Fe3Pd4 (I4/mmm) (elements: metals) was studied in r2SCAN, where its ΔE for the lowest-energy site swap of two unlike atoms equals 0.28 eV.
Within r2SCAN, the B19 IrMo (011) surface (Pmma) is found to have an electron work function of 4.63 eV.
the FeMnAs (10-11) surface (P-62m) was studied in r2SCAN, where its surface energy γ equals 0.95 J m-2.
Within r2SCAN, RhU2Ge2 (C2/m) is found to have a density of 11.42 g cm⁻³, a ΔE vs. competing phases of 14 meV/atom, a cohesion energy of 5.41 eV per atom and an electronic DOS g(EF) of 0.83 per eV per atom.
Ga2BiSb (I-42d) was studied in r2SCAN+rVV10, where its elongation of the equilibrium crystal habit equals 1, its equilibrium crystal shape (ECS) flatness equals 1.04, its Wulff area fraction of the main facet family equals 50 %, its average surface energy of the equilibrium crystal shape equals 0.61 J m-2, its ΔEf (5 nm particle) equals 0.050 eV per atom and its Wadell sphericity of the Wulff polyhedron equals 0.93.
Within r2SCAN, the Pd8Co (301) surface (I4/mmm) is found to have a surface energy γ of 1.55 J m-2.
Within r2SCAN+rVV10, ScYSe2 (R3m) is found to have a density of 5.49 g cm⁻³, a ΔE vs. competing phases of 12 meV/atom, a cohesion energy of 5.43 eV per atom and an electronic DOS g(EF) of 0.25 per eV per atom.
Within r2SCAN, kagome SnFe is found to have a ΔHf of 0.07 eV per atom.
Within r2SCAN, GaCd2CuTe4 (I-4) is found to have a calculated energy band gap of 0.73 eV.
Within r2SCAN, Mn2YGeC (Cmcm) is found to have a bulk modulus B of 98 GPa.
Within r2SCAN+rVV10, GaMgAgSe3 (I-42d) is found to have an average surface energy of the equilibrium crystal shape of 0.55 J m-2, a Wulff area fraction of the main facet family of 55 %, an equilibrium crystal shape (ECS) flatness of 1, an elongation of the equilibrium crystal habit of 1.11, a Wadell sphericity of the Wulff polyhedron of 0.91 and a ΔEf (5 nm particle) of -0.704 eV per atom.
Within r2SCAN, A-site-ordered perovskite Ru4Cu3CaO12 is found to have a largest local moment of 0.94 μ_B, a μ_0M_s of 0.29 T and a modulus of the electron spin polarization P(EF) of 100 %.
ZnPb11Cs12Br24Cl12 (P1) was studied in r2SCAN, where its Debye velocity vD equals 1.36 km/s, its max. P-wave velocity VP over all directions equals 2.72 km/s, its minimum acoustic velocity v_min over all propagation directions equals 0.88 km/s, its polycrystalline acoustic impedance equals 11.0 MRayl and its Cahill's glass limit of the phonon thermal conductivity at 300 K equals 0.24 W/(m K).
YNaSe2 (Pmmn) was studied in r2SCAN, where its atomic volume equals 25.6 Å³/atom.
CuPr4S3 (R-3m) (elements: metals) was studied in r2SCAN (remark: another defect is cheaper), where its ΔE for the lowest-energy site swap of two unlike atoms equals 4.41 eV.
Within r2SCAN, Zn2Pd8Sb (C2/m) is found to have a magnetic moment of 0.00 μB per atom.